Computed values

At the r2SCAN meta-GGA level, an O atom (bonded to 2 In and 1 Zn; 2.88 Å from the defect) at an O vacancy holding one H (charge +1; as H on metal; the missing O was bonded to 2 In and 2 Zn; nearest metals Zn at 1.9 Å, In at 2.0 Å, In at 2.4 Å, Zn at 2.5 Å and Zn at 3.8 Å) in a-InGaZnO$_{4}$ (remark: not checked against measurements; a learned potential made the glass; without the cell's charged background, about 0.2 eV higher per unit of positive charge; with the core hole its sign may differ) shows an O 1s binding energy shift in the initial-state approximation, relative to the O mean in the pristine film of -0.44 eV and an initial-state contribution to the O 1s binding energy shift, referenced to the same atom with no defect present of 0.07 eV.